First-principles data

Calculations on C hopping between interstitial positions in N3Ta4 (I4/mmm, no. 139) (on the way C takes a site of N and pushes that atom out, at the highest saddle for diffusion in three dimensions, C next to 4 Ta, host N displaced off the lattice sites) with DFT (r2SCAN) yield a shortest C-Ta distance of 1.91 Å, a distance of C from the nearest ideal Ta site (an occupied one) of 1.38 Å, a distance of C from the nearest vacated N site of 1.6 Å and a length of C's hop of 3.09 Å.